Simulation summary

r2SCAN+rVV10 predicts that Rb2NdPuTe4 (space group P2/m) has a mean atomic volume of 38.7 A^3/atom.